Simulation summary

compound, system, method, remark, result
vacuum-separated HfO2 (-111) slab containing 2 cation layers and constructed from the monoclinic structure (space group P21/c), "O → 2 F substitution, 4 per 44 Å² on each side", r²SCAN+rVV10, not checked against measurements; it may have no barrier to the lower form; only metastable, "bulk-referenced out-of-plane strain between cation planes 1 and 2 (labeled from the surface, two-face average) 8.5 %"
free-standing (010) slab of nonpolar orthorhombic (Pbcn) Hf0.5Zr0.5O2 with 4 cation layers, "clean slab, Hf and Zr on alternating planes, indexed to a 4.9 × 5.7 × 5.2 Å bulk cell", r²SCAN+rVV10, this method missed its lab check, interlayer relaxation between cation layers 1 and 2 relative to the bulk (numbered from the surface with the higher vacuum level) -2.0 %; interlayer relaxation between cation layers 2 and 3 relative to the bulk (numbered from the surface with the higher vacuum level) -0.8 %; interlayer relaxation between cation layers 3 and 4 relative to the bulk (numbered from the surface with the higher vacuum level) -2.7 %
a free-standing (111) film of 3 cation layers cut from polar orthorhombic (Pca21) ZrO2, "polar axis c, 1×2 cell, with 1 × (O²⁻ added on the positive face and O²⁻ taken off on the negative face) per 92 Å² cell", r²SCAN+rVV10, not checked against measurements, "deviation of the cation interplanar spacing d_1,2 from its bulk value (planes indexed from the surface with positive polarization charge) 1.8 %; deviation of the cation interplanar spacing d_2,3 from its bulk value (planes indexed from the surface with positive polarization charge) -0.5 %"